First-principles data

- O solute atom in the Σ9 (114)/[1-10] symmetric tilt GB of face-centred cubic Cu, areal solute density 1/1.08 nm⁻²: DFT (r2SCAN) (remark: this method missed its lab check) E_seg at the most stable segregation site, relative to an interstitial site in bulk Cu (negative if bound) -0.69 eV